When N on O's site in SrAs2O6 (space group P-31m) (in the growth that favours it most) is calculated with r²SCAN with HSE06 band edges, the formation energy with Fermi level at valence band top (charge +1) is 2.58 eV, the formation energy with Fermi level at valence band top (charge 0) is 3.87 eV and the formation energy with Fermi level at valence band top (charge -1) is 6.99 eV.